Calculated properties

Compound, Case, Theory, Remark, Result
rearranged amorphous SiO2 with free OH groups after adsorption of 2.8 HCl/nm², "reaction HCl(g) → HCl(surface, split or whole), A = 1.45 nm² per surface cell", r2SCAN+rVV10, "not checked against measurements; a rebuilt layer, which a real surface needn't reach; its edge-sharing tetrahedra may be unusually reactive; one patch of a glass that a learned potential made", "avg. reaction energy, zero to current coverage -1.28 eV; average reaction energy from 1.4 per nm² to this coverage -0.69 eV"
Ir(100) + 3.4 N/nm² (adsorbed on the bare surface), "reaction 1/2 N2(g) → N(surface), A = 1.18 nm² per surface cell", RPBE//r2SCAN+rVV10, "r2SCAN+rVV10 missed its lab check; a rebuilt layer, which a real surface needn't reach", "avg. reaction energy, zero to current coverage 0.09 eV; average reaction energy from 0.9 per nm² to this coverage 0.06 eV"
4H-SiC(000-1):H (1 ML H on the top C layer) after substitution of 1.0 H nm⁻² by Br, "reaction H(surface) + HBr(g) → Br(surface) + H2(g), A = 0.98 nm² per surface cell", HSE06//r2SCAN+rVV10, r2SCAN+rVV10 missed its lab check on metals; on the hexagonally stacked one of this polytype's two terraces, "avg. reaction energy, zero to current coverage 0.77 eV"
"tetragonal SrTiO3(001), SrO-ended, hydroxylated and restructured, bearing OH bridged between two Sr as well as lattice OH, with 5.0 HF nm⁻² adsorbed", "reaction HF(g) → HF(surface, split or whole), A = 1.21 nm² per surface cell", rev-vdW-DF2//r2SCAN+rVV10, "not checked against measurements; a rebuilt layer, which a real surface needn't reach", "avg. reaction energy, zero to current coverage -1.54 eV; average reaction energy from 3.3 per nm² to this coverage -1.44 eV"
"initially bare GaN(10-10), after replacing 2 N by 3 O at 1.0 places per nm²", "reaction 2 N(surface) + 3 H2O(g) → 3 O(surface) + 2 NH3(g), A = 0.99 nm² per surface cell", rev-vdW-DF2//r2SCAN+rVV10, not checked against measurements, "avg. reaction energy, zero to current coverage -2.91 eV"
"initially bare GaAs(110), after adsorbing 22.2 F per nm²", "reaction F(g) → F(surface), 1.35 nm² cell", RPBE//r2SCAN+rVV10, "r2SCAN+rVV10 missed its lab check on metals; a rebuilt layer, which a real surface needn't reach", "avg. reaction energy, zero to current coverage -3.90 eV"
"initially bare Rh(111), after adsorbing 16.1 Br per nm²", "reaction HBr(g) → Br(surface) + 1/2 H2(g), 0.75 nm² cell", r2SCAN+rVV10, "this method missed its lab check; a rebuilt layer, which a real surface needn't reach; r2SCAN+rVV10's magnetism here may be an artefact", "avg. reaction energy, zero to current coverage -0.73 eV"
Ag(111) + 6.9 N/nm² (adsorbed on the bare surface), "reaction 1/2 N2(g) → N(surface), A = 0.86 nm² per surface cell", r2SCAN+rVV10, "this method missed its lab check; a rebuilt layer, which a real surface needn't reach", "avg. reaction energy, zero to current coverage 2.44 eV; average reaction energy from 4.6 per nm² to this coverage 2.10 eV"
"initially bare rutile SnO2(110), after adsorbing 3.1 H per nm²", "reaction H(g) → H(surface), 1.29 nm² cell", RPBE//r2SCAN+rVV10, "not checked against measurements; a rebuilt layer, which a real surface needn't reach; electrons probably enter the slab's conduction band, so it's sensitive to the cell and method; sensitive to the slab's thickness", "avg. reaction energy, zero to current coverage -3.28 eV"
"bare hexagonal La2O3(0001) after exchange of 5.8 O/nm², each for 2 F", "reaction O(surface) + F2(g) → 2 F(surface) + 1/2 O2(g), A = 1.20 nm² per surface cell", RPBE//r2SCAN+rVV10, "not checked against measurements; a rebuilt layer, which a real surface needn't reach; the slab may be too thin", "avg. reaction energy, zero to current coverage -5.92 eV"
initially clean Si(100)-p(2×2) with buckled dimers after adsorption of 3.4 I atoms per nm², "reaction 1/2 I2(g) → I(surface), A = 1.18 nm² per surface cell", r2SCAN+rVV10, this method missed its lab check on metals, "avg. reaction energy, zero to current coverage -2.04 eV; average reaction energy from 1.7 per nm² to this coverage -2.04 eV"
"Ge(110), with one H on each top Ge atom, after replacing 0.7 H per nm² by Br", "reaction H(surface) + HBr(g) → Br(surface) + H2(g), 1.36 nm² cell", RPBE//r2SCAN+rVV10, r2SCAN+rVV10 missed its lab check on metals, "avg. reaction energy, zero to current coverage -0.63 eV"
"initially bare c-TaN(100), with 5.2 N per nm² each exchanged for 3 Cl", "reaction N(surface) + 3 HCl(g) → 3 Cl(surface) + NH3(g), A = 0.77 nm² per surface cell", rev-vdW-DF2//r2SCAN+rVV10, "not checked against measurements; a rebuilt layer, which a real surface needn't reach; r2SCAN+rVV10's magnetism here may be an artefact; the slab may be too thin; the starting surface has a lower form", "avg. reaction energy, zero to current coverage -2.86 eV; average reaction energy from 2.6 per nm² to this coverage -1.64 eV"
initially bare Si0.5Ge0.5(100)-p(2×2) with buckled dimers after adsorption of 3.3 H per nm², "reaction 1/2 H2(g) → H(surface), A = 1.23 nm² per surface cell", RPBE//r2SCAN+rVV10, r2SCAN+rVV10 missed its lab check on metals; one random arrangement of the alloy, "avg. reaction energy, zero to current coverage -0.58 eV; average reaction energy from 1.6 per nm² to this coverage -0.61 eV"
"ZrN(100) surface carrying 1.2 adsorbed chlorine atoms per nm², with no adsorbates beforehand", "reaction 1/2 Cl2(g) → Cl(surface), A = 0.84 nm² per surface cell", r2SCAN+rVV10, not checked against measurements, "avg. reaction energy, zero to current coverage -3.54 eV"
"diamond(111), with one H on each top C atom, after replacing 13.7 H per nm² by F", "reaction H(surface) + HF(g) → F(surface) + H2(g), A = 0.88 nm² per surface cell", rev-vdW-DF2//r2SCAN+rVV10, r2SCAN+rVV10 missed its lab check on metals, "avg. reaction energy, zero to current coverage 0.98 eV; average reaction energy from 9.1 per nm² to this coverage 1.32 eV"
Pd(111) + 7.6 F/nm² (adsorbed on the bare surface), "reaction F(g) → F(surface), A = 0.79 nm² per surface cell", RPBE//r2SCAN+rVV10, "r2SCAN+rVV10 missed its lab check; a rebuilt layer, which a real surface needn't reach; its electronic state is in doubt; r2SCAN+rVV10's magnetism here may be an artefact", "avg. reaction energy, zero to current coverage -2.73 eV"
Mo(100) + 2.5 Br/nm² (adsorbed on the bare surface), "reaction 1/2 Br2(g) → Br(surface), A = 0.79 nm² per surface cell", r2SCAN+rVV10, this method missed its lab check; r2SCAN+rVV10's magnetism here may be an artefact, "avg. reaction energy, zero to current coverage -3.28 eV; average reaction energy from 1.3 per nm² to this coverage -3.31 eV"
originally bare a-Al2O3 slab with 7.2 S atoms/nm² substituted on O sites, "reaction O(surface) + 1/2 S2(g) → S(surface) + 1/2 O2(g), A = 1.11 nm² per surface cell", RPBE//r2SCAN+rVV10, "not checked against measurements; a rebuilt layer, which a real surface needn't reach; one patch of a glass that a learned potential made", "avg. reaction energy, zero to current coverage 2.17 eV"
"hydroxylated m-ZrO2(001) [7.5 bridging OH nm⁻², 7.5 OH nm⁻² → F]", "reaction OH(surface) + HF(g) → F(surface) + H2O(g), A = 1.07 nm² per surface cell", r2SCAN+rVV10, not checked against measurements, "avg. reaction energy, zero to current coverage -0.41 eV; average reaction energy from 5.6 per nm² to this coverage -0.37 eV"
"initially bare Ru(10-10), after adsorbing 4.4 I per nm²", "reaction I(g) → I(surface), 0.92 nm² cell", r2SCAN+rVV10, this method missed its lab check; r2SCAN+rVV10's magnetism here may be an artefact, "avg. reaction energy, zero to current coverage -3.71 eV"